Computed values

With r2SCAN+rVV10, we obtain for an unsupported (011) nanosheet comprising 4 cationic layers of orthorhombic Pca21-HfO2 (c as the polar axis, uptake of 3 H2O per surface plus transfer of 1 H⁺ from the positive to the negative surface, cell area 37 Å²) (remark: not checked against measurements; the bare film is only metastable; some molecules are loosely bound and turn easily; sensitive to the arrangement of H) a ΔIP vs. bare film (bulk VBM reference, mean of both surfaces) of 0.05 eV.